Simulation summary

OFR2 run on Ti3WIr2, (110)-cut slab, approximately 9 Å thick, {110} in cubic notation, with rhodium replacing the outermost iridium finished: near-Fermi-level density of states (DOS, window half-width ≈ 0.2 eV) = 0.928 states/eV per atom
PBEsol run on orthorhombic Mg3ZrAu2 (space group Pmc2_1, #26), neutral Au on the Mg site (AuMg) (next to 5 Au, 4 Mg and 4 Zr), 24-atom supercell finished: near-Fermi-level density of states (DOS, window half-width ≈ 0.4 eV) = 0.491 states/eV per atom
PBEsol run on tetragonal V3Cr5(1 1 0) (space group P4/mmm, #123), 8.1 Å slab finished: near-Fermi-level density of states (DOS, window half-width ≈ 0.2 eV) = 0.935 states/eV per atom
HISS run on rhombohedral Ga4BAs3Sb2(11-20) (space group R3m, #160), 6.0 Å slab finished: calculated electronic band gap = 0.72 eV
r2SCAN run on Nb8NiPt3 (space group C2/m) finished: volume = 16.6 Å3/atom
LDA run on monoclinic Ca3Ir2B (space group C2/c, #15), neutral Ca on the Ir site (CaIr), 24-atom cell, μ_i = μ_i(pure element) (remark: doubtful: it includes the strain energy of another functional's geometry) finished: ΔE_f = 2.05 eV
PET-MAD-S 1.6 (machine-learned potential) run on 4H-NbSe2, substitutional Sn impurity at the Nb site (SnNb) (site 1 of 3), on 1 of 16 sublattice sites (remark: doubtful: it includes the strain energy of another functional's geometry) finished: substitution energy = 3.19 eV
HSE06 run on Ca3Mg2Ga (space group C2/m), Li substituting for Ga, 1 in 6 (remark: doubtful: it includes the strain energy of another functional's geometry) finished: substitution energy = 0.77 eV
PBEsol run on tetragonal Cd2SeTe (space group P-4m2, #115), neutral interstitial Te (Te(i)), 32-atom cell, μ_i = μ_i(pure element) finished: ΔE_f = 1.51 eV
SevenNet-l3i5 (machine-learned potential) run on tetragonal Cs2SnCl2I2 (space group I4/mmm, #139) finished: volume = 44.6 Å3/atom
HSE06 run on Pd7InGe2 (space group I4/mmm), (100) surface, 6.0 Å film (remark: doubtful) finished: near-Fermi-level density of states (DOS, window half-width ≈ 0.2 eV) = 0.270 states/eV per atom
MACE-MPA-0 (machine-learned potential) run on scheelite GdVO4(0 0 1), 11.3 Å slab finished: surface energy = 0.68 J/m²
r2SCAN run on CoPd3Ni4 (space group I4/mmm) finished: near-Fermi-level density of states (DOS, window half-width ≈ 0.2 eV) = 1.027 states/eV per atom, spin polarization around the Fermi energy = -74.71 %, maximum atom-resolved spin moment = 2.191 μ_B
LDA run on MnTa2S6 (space group C2/m), sheet, 2 layers finished: work function = 5.72 eV
LDA run on orthorhombic KNa7O4 (space group Imm2, #44) (remark: doubtful: it includes the strain energy of another functional's geometry) finished: alloy formation enthalpy from the P42/mnm parent compounds K2O and Na2O = 12.78 meV atom⁻¹
r2SCAN run on monoclinic CuP2(0 0 1) (space group P2_1/c, #14), 13.7 Å slab finished: E_vac − E_CBM = 5.26 eV